Simulation summary

GeSb2Te4 (R-3m), -0.5% biaxial strain in the (0001) plane | MACE-MPA-0 (machine-learned potential) | energy relative to the unstrained cell: 0.197 meV/atom | mean in-plane stress, positive in tension: -0.209 GPa
MnGe (P213) | SCAN (remark: doubtful: it includes the strain energy of another functional's geometry) | formation energy: -0.10 eV/atom
Co₃FeY₂B₄ (C222) | revPBE | density of states within about 0.2 eV of the Fermi level: 0.420 states/eV per atom
Janus SnSSe (P3m1), P3m1 ordering, 50% unlike pairs | r²SCAN+D3(BJ) | volume: 24.6 Å³/atom
Ir₃RuO₈ (C2/m), +4.5% shear, axes [001] and [100] | DFT (r2SCAN) | density of states within about 0.4 eV of the Fermi level: 0.456 states/eV per atom | energy relative to the unstrained cell: 15.10 meV/atom | shear stress: 10.17 GPa
Fe2MnPtNi4 (Pmm2) | DFT (PBEsol) (remark: not the ground state) | formation energy: -0.06 eV/atom
Zn₃CdO₄ (I4̄2m) | DFT (PBEsol) | shear modulus (Hill average): 31.76 GPa | Young's modulus (Hill average): 88.28 GPa | elastic constant C11: 157.0 GPa | elastic constant C12: 124.0 GPa | elastic constant C13: 123.1 GPa
BiSbTe3, sheet | hybrid DFT (HSE06) | electron affinity: 4.39 eV
ZrTe₂ (P3̄m1), (0001) plane strained biaxially by +1% | PBE+D3(BJ) | lowest optical phonon at the zone centre (negative if imaginary): 100.7 cm⁻¹
hexagonal close-packed Pt | GFN1-xTB (tight binding) (remark: doubtful: it relaxed to a cell whose proportions differ from the given one's by over 8%) | shear modulus (Hill average): 30.22 GPa | Young's modulus (Hill average): 85.03 GPa | elastic constant C11: 348.7 GPa | elastic constant C12: 144.2 GPa | elastic constant C13: 133.4 GPa | elastic constant C33: 122.6 GPa; vs measured: Pt (fcc, Fm-3m): Young's modulus = 171 GPa (293 K, static); Pt (phase not stated): shear modulus = 61 GPa (78 K, wire, torsional oscillation)
CdZnSnO4 (Pmc21) | DFT (PBEsol) | mean electron effective mass: 0.15 m_e
Ga₂BiScO₆ (R3) | DFT (PBE) | density: 6.861 g/cm³ | mean distance to the nearest neighbour: 2.022 Å | lattice constant a: 5.418 Å | lattice constant c: 13.98 Å | mean distance from the Sc site to its 6 nearest neighbours: 2.158 Å